Simulation summary

## Sc-Pt-Zn compound Sc2Pt5Zn in Pbam, (100) surface plane, 11.1 Å slab
MACE-MPA-0 (machine-learned potential) results
surface energy: 1.81 J/m2

## La-Rh-Ag-In compound La3RhAg2In3 in P-62m, (10-10) surface plane, 13.0 Å slab
PET-OMAD-S (machine-learned potential) results
surface energy: 0.81 J/m2

## Cu-Sn compound CuSn4 in P4/nbm, (101) surface plane, 4.3 Å slab
r2SCAN results
surface energy: 0.39 J/m2

## CaLa2ZrO6 (calcium lanthanum zirconium oxide) in P21/c, (010) surface plane, 6.0 Å slab
LDA results
remark: doubtful: it includes the strain energy of another functional's geometry
surface energy: 1.21 J/m2

## V-Pt-Pd compound VPt4Pd2 in C2/m, (001) surface plane, 12.2 Å slab
PBEsol results
surface energy: 2.23 J/m2

## Mg2RuH6 (magnesium ruthenium hydride) in Fm-3m, (111) surface plane, 15.2 Å slab
SCAN results
remark: doubtful: it includes the strain energy of another functional's geometry
surface energy: 0.55 J/m2

## Pt2ZnGe2 (platinum zinc germanide) in P-3m1, (11-20) surface plane, 8.6 Å slab
LDA results
remark: doubtful: it includes the strain energy of another functional's geometry
surface energy: 0.99 J/m2

## Cu-Zn-Al compound CuZn2Al in Pmmn, (100) surface plane, 6.4 Å slab
HISS results
remark: doubtful: it includes the strain energy of another functional's geometry
surface energy: 0.75 J/m2